Computed values

compound	system	functional	²⁷Al nuclear quadrupole coupling constant (NQCC) [MHz]	site spin magnetisation (Voronoi-cell integration) [electrons]
theta-aluminum(III) oxide	Mg–Mg complex (Mg_{Al}–Mg_{Al}), charge +1, spin 3/2, on the Al site with 4 O at a mean 1.77 Å and the Al site with 6 O at a mean 1.93 Å, about C1 symmetry, nucleus: Al with 6 O at 1.88 to 1.93 Å, 1.88 Å from the atom with the most spin	DD-PBE0 on HSE06 geometries	2.06	-0.006